Simulation summary

| Formula | System | Functional | Remark | ¹¹⁵In quadrupolar coupling constant C_Q [MHz] | Asymmetry ηQ of the quadrupole coupling tensor |
|---|---|---|---|---|---|
| underdense amorphous InGaZnO₄ of density 5.53 g/cm³ | In atom (bonded to 5 O and 1 H; to 6 O without the defect; 2.20 Å from the defect) at an O vacancy holding two H (charge +2; as one H on metal and a hydroxyl; the missing O was bonded to 1 In and 2 Ga; nearest metals Ga at 1.7 Å, In at 2.2 Å, Ga at 2.5 Å, Zn at 3.0 Å and Ga at 3.5 Å) | DFT (r2SCAN) | such values missed their lab check, which had only other elements; a learned potential made the glass | -217 | 0.53 |